Calculated properties

Compound	Case	Functional	Remark	Result
Sc substituting for Ti at the C54-TiSi2(311)/Si(111) interface	1.3×10¹⁴ cm⁻²	r2SCAN	an idealized interface; this method failed its lab check	electron SBH 0.23 eV; φB,p 0.55 eV
Ta2Co–Si(111) interface	-	r²SCAN with HSE06 band edges	this method failed its lab check	n-type Schottky barrier 0.63 eV; p-type Schottky barrier 0.49 eV
I41/amd Mo2N(001) on P-3m1 PtS2(0001)	-	r²SCAN+rVV10	-	minimum atom–atom distance between film and substrate 2.43 angstrom; interfacial dipole -1.57 eV
cubic ZnS(110) with a HgF2(110) overlayer	-	r²SCAN+rVV10 with HSE06 band edges	-	ΔEv (HgF2 relative to ZnS) -2.21 eV; ΔEc (HgF2 relative to ZnS) -3.13 eV
YScO3(110)/MoS2 monolayer stack	-	r²SCAN+rVV10	this method missed its lab check	out-of-plane optical permittivity ε∞,⊥ of the film 4.36
Ti3Sb on α-Ga2O3(11-20)	-	r2SCAN	-	specific interface energy γi -4.38 J/m^2
film of Pt(111) on ZrO2-ended BaZrO3(001)	-	r²SCAN+rVV10	-	metal–substrate distance 2.27 angstrom
BaSiN2(010) with a BiGaO3(001) overlayer	-	r²SCAN+rVV10 with HSE06 band edges	-	ΔEv (BiGaO3 relative to BaSiN2) -2.70 eV; ΔEc (BiGaO3 relative to BaSiN2) -3.90 eV
CaTi2O4(001)/Au2O3(100) interface	-	r²SCAN+rVV10 with HSE06 band edges	this method failed a lab check: a barrier's change between two metals on one substrate	n-type Schottky barrier 1.14 eV; p-type Schottky barrier 1.36 eV
Au3Zn–AlN(000-1) interface	-	r2SCAN	-	specific interface energy γi 1.48 J/m^2
RbTbSe2(10-14)/SnSe(100) (Pnma) stack	-	r²SCAN+rVV10	-	interface separation energy 0.49 J/m^2; minimum atom–atom distance between film and substrate 2.97 angstrom; interfacial dipole -0.56 eV
junction between AlP0.75As0.25 and Al0.9375In0.0625P, pseudomorphic on Al0.625Ga0.375P(001)	-	HSE06 + SOC	-	ΔEc (Al0.9375In0.0625P relative to AlP0.75As0.25) 0.025 eV; ΔEv (AlP0.75As0.25 relative to Al0.9375In0.0625P) 0.145 eV; calculated band gap of AlP0.75As0.25 2.009 eV; calculated band gap of Al0.9375In0.0625P 2.180 eV